We ran PBEsol on GaAlB2P4 (Pm, no. 6) (under biaxial strain of -2.4% in the (100) plane) and found that its lowest zone-center optical phonon frequency (negative if imaginary) is 68.15 cm⁻¹.